Crystal	Symmetry	System	Method	Work function φ [eV]
Mg-Au compound Mg3Au	P-3c1	(0001) surface, film 8.6 angstroms in thickness	DFT (PBE)	3.32
TaNb	-	(100) film, about 10 Å thick ({100} on the underlying cubic axes)	DFT (PBEsol)	3.72
titanium tantalum carbide (TiTaC)	Imma	(110) surface, film 4.3 angstroms in thickness	DFT (PBEsol)	4.14
Pt2Si3	P63/mmc	(0001) surface, 6.0 Å film	DFT (PBE)	4.21
sodium tin arsenide (NaSn2As2)	R-3m	(11-20) surface, film 6.1 angstroms in thickness	DFT (PBEsol)	4.41
scandium gallium nitride (Sc3Ga2N5)	C2/m	(100) surface, film 4.5 angstroms in thickness	r2SCAN meta-GGA	3.64
Hf6CN5	C2/m	(100) surface, 6.8 Å film	AM05	2.06
Ru-Al compound Ru2Al3	I4/mmm	(001) surface, film 21.4 angstroms in thickness	DFT (PBE)	3.20
hafnium monosilicide	-	(001)-oriented film, ~8 Å thick	DFT (PBEsol)	4.10
titanium molybdenum nitride (TiMo3N2)	Imm2	(010) surface, film 6.3 angstroms in thickness	DFT (PBEsol)	3.90
epsilon-Cu3Sn	Pmmn	(100) surface, film 6.4 angstroms in thickness	r2SCAN meta-GGA	4.68
Co2PAs	Pmn21	(010) surface, film 5.2 angstroms in thickness	DFT (PBEsol)	4.89